DFT results

compound  space group  case  theory  remark  result
4H-SiC  -  Ga(C) defect, 4H structure, defect on C_h with net charge +1 and 2 unpaired electrons, carrier scattering not included, mean over crystal directions  r2SCAN + T-matrix and Boltzmann transport  this method missed its lab check on dopants that give free carriers; the defect's scattering is probably a little low; leaves out scattering by the defect's spin or reorientation; rough, as it's largely extrapolated to long waves  lattice thermal conductivity at room temperature for a defect concentration of 1 × 10²¹ cm⁻³ 48.1 W/(m K)
bare Ru(0001)  -  (cyclopentadienyl)trimethoxohafnium adsorbed on a full inhibitor layer of acetylacetone (enol) (bound by Hacac → C5H7O2* + ½ H2; 2.5 per nm²), less one molecule per cell,, 1.57 nm² cell  transition-state theory on optB88-vdW//r2SCAN+rVV10  not checked against measurements; with estimated vibrations  Arrhenius E_des for intact molecular desorption at 250 °C 1.19 eV; log10 of the molecular desorption rate constant in s⁻¹ at 150 °C 8.8; log10 of the molecular desorption rate constant in s⁻¹ at 250 °C 11.6
amorphous TiO2 with 4.1 OH per nm²  -  reaction O-H* + Hf(NMe2)4 → O-Hf(NMe2)3* + HNMe2 (Hf(NMe2)4 = tetrakis(dimethylamido)hafnium) at a full inhibitor layer of (dimethylamino)trimethylsilane (bound by SiMe3(NMe2) + H* → SiC3H9* + C2H7N; 3.4 per nm²), less one molecule per cell,, 1.46 nm² cell  r2SCAN+rVV10  not checked against measurements; one patch of a glass that a learned potential made  transition-state energy relative to the separated reactants -0.94 eV; Ea from the adsorbed state 0.01 eV; increase in TS energy caused by the inhibitor, relative to the uninhibited surface, each at its best site 1.24 eV; reaction energy to the adsorbed products, relative to the separated reactants -2.15 eV; ΔE_rxn (separated reactants → separated products) -1.40 eV
single H2O inserted into amorphous In-Ga-Zn oxide (1:3:6 cation ratio) as an intact molecule or an OH pair  -  at a site beside a void where it rests at charge 0 as two hydroxyls, with O bonded to Zn at 1.93 Å, Zn at 1.93 Å, and O bonded to Ga at 1.86 Å, Zn at 1.92 Å  HISS  a learned potential made the glass; not checked against measurements, and a related check on crystals missed; one site in one model; includes a lasting rearrangement of the glass  E_2OH − E_molecule -0.84 eV
TaC  Fm-3m  randomly distributed H_C substitutional defects, concentration 24% on the carbon sublattice, 12.0 per 100 sites overall  PBEsol  -  density ρ 14.7 g/cm^3; (V − V_perfect)/V_perfect at equal number of lattice sites (uncertainty ≥ 0.5 pp) -2.1 %
brookite TiO2 alloyed with Sn on the Ti sublattice (2 Sn per 8 formula units)  -  one quasi-random cell, stress-free, space group Pc  r2SCAN+rVV10  not checked against measurements; the brookite cell's phonons weren't tested  average Sn bond length 2.044 Å; Sn effective coordination number 6; average Ti bond length 1.946 Å; Ti effective coordination number 5.7
CuAl2  I4/mcm  Pd(Al) defect, Δμi ≤ 0 and vacancy E_f ≥ 0 as the only bounds on the rich limits, no limits from other compounds  PBEsol on r2SCAN geometries  not checked against measurements  defect formation energy of dissolved Pd, Cu-rich chemical potentials, bulk Pd reference -0.82 eV; defect formation energy of dissolved Pd, Al-rich chemical potentials, bulk Pd reference -0.56 eV
MoOI2 on Si-terminated Mo3Si(110)  -  -  RPBE//rev-vdW-DF2  the same calculation in rev-vdW-DF2 missed its lab check on binding energies  Gibbs adsorption energy within the harmonic approximation at 200 °C and 10 Pa -1.26 eV; Gibbs adsorption energy within the harmonic approximation at 300 °C and 10 Pa -0.95 eV; Gibbs adsorption energy within the harmonic approximation at 400 °C and 10 Pa -0.64 eV
O-precovered W(110) (θ = 0.5 ML, threefold hollows, 2×1 structure)  -  reaction H2 → H* + H* (on the surface's metal atoms), surface cell area 1.13 nm², p = 10 Pa  transition-state theory on rev-vdW-DF2//r2SCAN+rVV10  r2SCAN+rVV10 missed its lab check on barriers  log10 k_fwd (k_fwd in s⁻¹, adsorbed reactant) at 250 °C 9.4
excess Mo atom in non-crystalline Zr2Al2O7  -  net charge +5, Fermi energy at midgap, cell average over ground-state sites  DD-PBE0 on r2SCAN geometries  not checked against measurements; a learned potential made the glass  insertion energy relative to an isolated Mo atom -4.02 eV
amorphous indium-gallium oxide (3:1 In:Ga)  -  O atom (bonded to 3 In and 1 Ga; to 3 In without the defect; 3.20 Å from the defect) at an O vacancy (charge 0; the missing O was bonded to 3 In and 1 Ga; nearest metals Ga at 1.5 Å, In at 1.8 Å, In at 2.4 Å, In at 3.3 Å and Ga at 3.3 Å)  r2SCAN  not checked against measurements; a learned potential made the glass; with the core hole its sign may differ  initial-state O 1s core-level binding energy shift relative to the O average in the defect-free film 0.25 eV; initial-state O 1s core-level shift (CLS) from the same atom's binding energy in the pristine structure 0.50 eV
free-standing (011) slab of monoclinic (P21/c) HfO2 with 5 cation layers  -  clean slab  r2SCAN+rVV10  not checked against measurements; the k-mesh can miss a band edge  bulk-referenced EA on the higher-vacuum-level side of the slab 2.46 eV; χ (bulk CBM, lower-E_vac side) 1.87 eV
Ru atom occupying an Ti site in amorphous Ti38B25N37  -  site average  r2SCAN  not checked against measurements; a learned potential made the glass; some hops differ from the host atom's; sites were chosen for an easy hop of the host's atom  defect-pair binding energy with a neighbouring V_Ti (positive: attractive, negative: repulsive) -0.11 eV
a-InGaZnO (In:Ga:Zn = 2:1:1)  -  O atom (bonded to 1 In and 2 Ga; to 2 In and 2 Ga without the defect; 2.57 Å from the defect) at an O vacancy holding two H (charge +2; as one H on metal and a hydroxyl; the missing O was bonded to 2 Ga and 1 Zn; nearest metals Ga at 1.8 Å, Ga at 1.9 Å, Zn at 2.1 Å, Ga at 2.5 Å and Ga at 3.7 Å)  r2SCAN  such values missed their lab check; a learned potential made the glass  electric quadrupole coupling constant C_Q of the O-17 nucleus 4.29 MHz; quadrupole asymmetry parameter η 0.49
gaseous NS  -  name: nitrogen monosulfide  B2GP-PLYP-D3(BJ)//ωB97X-D3(BJ)  not checked against measurements; spin-contaminated  E(neutral) − E(anion) at the anion's equilibrium geometry 1.64 eV
N on O's site in amorphous Ga2O3  -  at an O site originally bonded to Ga at 1.90 Å, Ga at 1.90 Å, Ga at 1.98 Å, Fermi level at the conduction band minimum, against ½N2 and ½O2  HSE06 (relaxed in HSE06)  a learned potential made the glass; not checked against measurements, and a related check on crystals missed; one site in one model  defect formation energy, q = +1 6.86 eV; defect formation energy, q = 0 4.58 eV; defect formation energy, q = -1 2.90 eV
Mo  Im-3m  F_Mo–O_i pair (with F off-center), 108-atom host supercell, solutes separated by 2.43 Å, no host atom adjacent to both, 5 molybdenum atoms around F and 5 around O  RPBE on rescaled r2SCAN geometries  not checked against measurements; may include binding to the vacancy beside F; the interaction reaches far, so further shells and periodic images may matter  Eb (positive if bound) 2.461 eV
MgCp2 adsorbed on bare Rh(111)  -  coverage 1.01 per nm², reacted: split into MgC5H5 (on Rh) and C5H5 (on Rh), 5 Mg-C bonds opened  r2SCAN+rVV10  this method missed its lab check; other products may be lower  reactive adsorption energy E_ads vs. gas-phase adsorbate (more negative = stronger binding) -3.86 eV
AlBr2Cl* on γ-TiAl(110) with Al termination  -  -  detailed balance with unit sticking on r2SCAN+rVV10//rev-vdW-DF2  the same calculation in rev-vdW-DF2 missed its lab check on binding energies; the slab's lower magnetic state isn't used  common logarithm of the desorption rate coefficient k_des in s⁻¹ at 200 °C -5.6; common logarithm of the desorption rate coefficient k_des in s⁻¹ at 300 °C -1.7; common logarithm of the desorption rate coefficient k_des in s⁻¹ at 400 °C 1.0
HfZrO4  Pc  F(O) defect, polar o-phase, (001) planes stacked Hf/Zr/Hf/Zr, q = 0, spin state S = 1/2, O site with a first shell of 1 Hf + 2 Zr at d_avg = 2.11 Å, local symmetry ~C1  DD-PBE0 on HSE06 geometries  -  net spin magnetization summed over all F sites 0.02 electrons; net spin magnetization summed over all Hf sites 0.12 electrons; net spin magnetization summed over all O sites 0.29 electrons; net spin magnetization summed over all Zr sites 0.58 electrons
gas-phase reaction Al(CH3CH(CH3)O)(CH3)2 + Si(NH2)4 → Al(CH3CH(CH3)O)(CH3)(NH2) + Si(CH3)(NH2)3  -  second reactant: a molecular model of an amino group; surface modeled: silicon nitride  ωB97X-D3(BJ)  -  reacting Al-C bond length in reactant 1 1.95 Å; Mayer bond index for the Al-C bond that reacts in the first reactant 1.08; first reactant's Hirshfeld charge on aluminum 0.61 e; length of the reacting Si–N bond in the second reactant 1.72 Å; Mayer bond order of the reacting Si-N bond in the second reactant 1.18; Hirshfeld charge of the silicon atom in the second reactant 0.46 e
surface reaction SiFN(CH3)2_ads → N(CH3)2_ads + SiF_ads on C54 TiSi2(111), Si termination  -  -  harmonic transition-state theory on rev-vdW-DF2  this method missed its lab check on barriers  decadic logarithm of the forward rate coefficient in s⁻¹ at 200 °C 7.3; decadic logarithm of the forward rate coefficient in s⁻¹ at 300 °C 8.2; decadic logarithm of the forward rate coefficient in s⁻¹ at 400 °C 8.9
H2O2 adsorbed on the fluorinated m-ZrO2(-111) surface with a surface F density of 18.0 nm⁻²  -  adsorbed without dissociation, 0.75/nm²  r2SCAN+rVV10  the surface is metastable, as it has a lower form; a bond of the surface opens  net charge of the adsorbed species by Bader partitioning 0.07 e; vacuum level shift upon adsorption -0.36 eV
transition state of the gas-phase reaction Hf(CH3O)(MeCp)2(CH3) + HOSiH2OSiH2OH → Hf(OSiH2OSiH2OH)(CH3O)(MeCp)2 + CH4  -  singlet path; second reactant: a molecular model of a pair of neighbouring silanols; surface modeled: silica  ωB97X-D3(BJ)  -  magnitude of the imaginary wavenumber 364 cm-1; d(Hf–H) of the additional bond between the reactants 2.23 Å; Mayer bond index of the additional Hf–H bond joining the two reactants 0.15; total Hirshfeld charge of the reactant 1 fragment 0.15 e